Computed values

crystal & symmetry & case & theory & remark & E$_{f}$ [eV atom⁻¹] \\
\hline
Sc$_{2}$BaB$_{2}$O$_{7}$ & #155 & - & r²SCAN & - & -3.20 \\
InCl$_{3}$ & - & 2D sheet & PBE & - & -1.16 \\
ScInAlN3 & Imm2 & - & PBE & doubtful: it includes the strain energy of another functional's geometry & -0.78 \\
Mo$_{2}$ZrO$_{8}$ & #164 & - & LDA & - & -2.62 \\
Sn$_{2}$Ge$_{3}$Si$_{3}$ & #6 & - & PBEsol & doubtful: it includes the strain energy of another functional's geometry & 0.11 \\
NbLa$_{2}$CaO$_{6}$ & #14 & - & PBE & - & -3.03 \\
GaTaC2 & P63mc & - & SevenNet-l3i5 (machine-learned potential) & - & 0.21 \\
Sc4O3S3 & P2/m & - & PBEsol & - & -2.50 \\